crystal	space group	functional	enthalpy of formation [eV/atom]
cubic PdTi3	Pm-3n	HSE06	-0.4
Ca3STe2	I4/mmm	LDA	-1.9
orthorhombic O6P2Pd	Pmna	HSE06	-1.9
cubic AgAlF6InTl	F-43m	r2SCAN	-2.5